## Sr4Te3Se5 in P1
rev-vdW-DF2 results
remark: doubtful: the gap is so narrow that the bands may be inverted
CBM effective mass: 0.15 m0